Task: estimate the r2SCAN result for tetragonal IrFe₂Mn [P4/mmm].
Answer: Ir-site V_zz -14.1 ×10²¹ V/m², Ir quadrupolar asymmetry parameter η_Q 0.00, Ir NQCC (absolute value) 279 MHz and highest-frequency Ir NQR line 139 MHz

Task: estimate the r2SCAN result for trigonal OsCrTlO₆ [P312].
Answer: Tl-site V_zz -1.71 ×10²¹ V/m² and Tl quadrupolar asymmetry parameter η_Q 0.43

Q: What does r2SCAN give for orthorhombic IrNbB₃ [Cmcm]?
A: The Ir-site V_zz is -11.1 ×10²¹ V/m² and the Ir quadrupolar asymmetry parameter η_Q is 0.51.

Task: estimate the r²SCAN+rVV10 result for orthorhombic AuRb₂Cl [Cmcm].
Answer: Au-site V_zz 19.5 ×10²¹ V/m², Au quadrupolar asymmetry parameter η_Q 0.23, Au NQCC (absolute value) 257 MHz and highest-frequency Au NQR line 130 MHz

Task: estimate the r2SCAN result for PdPtAu2 [R3m].
Answer: Pt-site V_zz -7.94 ×10²¹ V/m² and Pt quadrupolar asymmetry parameter η_Q 0.00

Q: What does r2SCAN give for Ti3Pd4Au [Pmma]?
A: The Au-site V_zz is -12.2 ×10²¹ V/m², the Au quadrupolar asymmetry parameter η_Q is 0.59, the Au NQCC (absolute value) is 161 MHz and the highest-frequency Au NQR line is 85.0 MHz.

Task: estimate the r2SCAN result for orthorhombic SnAu₂Ag₃ [Fddd].
Answer: Au-site V_zz 3.77 ×10²¹ V/m², Au quadrupolar asymmetry parameter η_Q 0.73, Au NQCC (absolute value) 49.9 MHz and highest-frequency Au NQR line 27.1 MHz

Q: What does r2SCAN give for tetragonal GaVIr₂ [P4/mmm]?
A: The Ir-site V_zz is 15.2 ×10²¹ V/m², the Ir quadrupolar asymmetry parameter η_Q is 0.02, the Ir NQCC (absolute value) is 300 MHz and the highest-frequency Ir NQR line is 150 MHz.